Formula	Space group	Case	Method	Remark	Result
tetragonal Rb$_{2}$VF$_{4}$	I4/mmm	point defect Va$_{F}$ (q = 0) (next to 2 V), simulation box of 28 atoms	HSE	-	calculated widest gap near the Fermi level 1.676 eV; calculated gap between filled and empty levels 1.676 eV; net spin moment of the cell 1 μB; largest spin moment on one atom 2.521 μB
tetragonal TaRuRhGa	I$\bar{4}$m2	-	GGA-PBEsol	without LO-TO splitting	top optical phonon 226 cm⁻¹
monoclinic La$_{3}$Ni$_{4}$Ga$_{2}$	C2/m	(0 1 0) slab, film thickness 8.4 Å	LDA	doubtful: it includes the strain energy of another functional's geometry	surface energy 1.4 J/m²
Pd3NiSb8	R-3	-	SevenNet-0 (machine-learned potential)	-	elastic constant C44 11.10 GPa; Poisson's ratio (Hill average) 0.437; longitudinal speed of sound in a polycrystal 3.556 km/s; transverse speed of sound in a polycrystal 1.191 km/s; elastic Debye temperature 141.8 K